Computed values

| crystal | space group | system | lab value | method | remark | surface energy γ [J m-2] |
|---|---|---|---|---|---|---|
| H1 Na1 S1(112̄0) | R3m, no. 160 | slab thickness = 15.5 Å | - | r2SCAN+D4 | - | 0.3 |
| Cs2VF4 | I4/mmm | (100) surface, 6.3 Å film | - | HSE | not the ground state | 0.4 |
| CaMgYZn | F-43m | (110) surface, 10.4 Å film | - | AM05 | doubtful: it includes the strain energy of another functional's geometry | 1.0 |
| Rh2 Y1 Zn4(1 0 0) | P4₂/mnm, no. 136 | slab thickness = 11.0 Å | - | BEEF-vdW | doubtful: it includes the strain energy of another functional's geometry | 1.4 |
| Ag2 Be1 S4 Sn1(1 0 0) | I4̄2m, no. 121 | slab thickness = 5.2 Å | - | HISS | doubtful: it includes the strain energy of another functional's geometry | 0.7 |
| Co4PdNi | P-6m2 | (11-20) surface, 3.8 Å film | - | PET-OMat-S (machine-learned potential) | - | 2.2 |
| Fe1 Mn3(101̄1) | P6₃/mmc, no. 194 | slab thickness = 11.5 Å | - | MS1 | doubtful: it includes the strain energy of another functional's geometry | 3.5 |
| Hg3 Sr1(0001) | P6₃/mmc, no. 194 | slab thickness = 10.2 Å | - | PET-OMat-S (machine-learned potential) | - | 0.4 |
| Hg1 S3 Sn2(1 0 0) | I4/mmm, no. 139 | slab thickness = 7.9 Å | - | HSE | doubtful: it includes the strain energy of another functional's geometry | -0.1 |
| Pb3 S1 Se2(112̄0) | P3̄m1, no. 164 | slab thickness = 8.5 Å | - | r²SCAN | - | 0.3 |
| Cu2 Hf1 S3(1 0 0) | P2₁/m, no. 11 | slab thickness = 18.1 Å | - | HSE12s+SOC | doubtful: it includes the strain energy of another functional's geometry | 0.3 |
| Y3RuAl3Sn2 | P-62m | (10-10) surface, 12.4 Å film | - | HSE | doubtful: it includes the strain energy of another functional's geometry | 1.2 |
| Ti8Ta | I4/mmm | (110) surface, 6.1 Å film | - | MACE-MPA-0 (machine-learned potential) | - | 1.5 |
| Fe5 Ti4 Zr1(1 1 0) | P4/mmm, no. 123 | slab thickness = 4.2 Å | - | GGA-PBEsol | - | 2.4 |
| anatase (TiO₂) | - | (1 0 1) facet, slab thickness = 14.0 Å | TiO2 (anatase, I41/amd): mean surface energy 0.74 J/m² (anhydrous surface) | r²SCAN | - | 0.7 |
| La1 N1 Ru2 Si2(1 0 0) | I4/mmm, no. 139 | slab thickness = 10.2 Å | - | DFT-LDA | doubtful: it includes the strain energy of another functional's geometry | 2.2 |
| Ti2Ta4Nb | P-1 | (010) surface, 18.3 Å film | - | r²SCAN | - | 2.5 |
| Bi2 Si1 Ti4(1 0 1) | I4/mcm, no. 140 | slab thickness = 11.1 Å | - | r2SCAN+SOC | doubtful: it includes the strain energy of another functional's geometry | 1.4 |
| Pd7Al3 | C2/m | (110) surface, 7.7 Å film | - | HSE | doubtful: it includes the strain energy of another functional's geometry | 1.6 |
| YCoAl2 | Cmcm | (001) surface, 14.0 Å film | - | MACE-MPA-0 (machine-learned potential) | - | 1.6 |
| Pd7 V1(1 0 0) | I4/mmm, no. 139 | slab thickness = 9.7 Å | - | MEAM (force field) | - | 2.0 |
| Pd3 Te2(0001) | R32, no. 155 | slab thickness = 10.6 Å | - | PET-OMat-S (machine-learned potential) | - | 0.9 |
| HfAu5 | Cmmm | (010) surface, 6.0 Å film | - | MS-PBEl | doubtful: it includes the strain energy of another functional's geometry | 1.0 |
| Cr8 Mo1(1 0 1) | I4/mmm, no. 139 | slab thickness = 5.4 Å | - | HSE | doubtful: it includes the strain energy of another functional's geometry | 3.9 |
| Ca2Cu2PAs | P-6m2 | (11-20) surface, 4.1 Å film | - | optB86b-vdW | doubtful: it includes the strain energy of another functional's geometry | 1.2 |
| Sn1 Te3(1 1 0) | P4/mmm, no. 123 | slab thickness = 9.4 Å | - | GGA-PBEsol | - | 0.2 |
| As1 Ba1 F1(1 0 0) | Cmcm, no. 63 | slab thickness = 8.9 Å | - | PET-MAD-S 1.6 (machine-learned potential) | - | 0.7 |
| UCuC2 | P4/nmm | (100) surface, 5.2 Å film | - | GGA-PBEsol | - | 2.5 |
| Sc3Co2Pd | P4/mmm | (110) surface, 6.7 Å film | - | BEEF-vdW | doubtful: it includes the strain energy of another functional's geometry | 1.6 |
| Cd1 Mg1 S2(1 0 0) | Pna2₁, no. 33 | slab thickness = 3.5 Å | - | SCAN | doubtful: it includes the strain energy of another functional's geometry | 0.4 |
| SrZnGa2 | Cmcm | (001) surface, 10.1 Å film | - | GGA-PBEsol | - | 1.0 |
| Au8Al | C2/m | (100) surface, 17.6 Å film | - | GGA-PBEsol | - | 1.2 |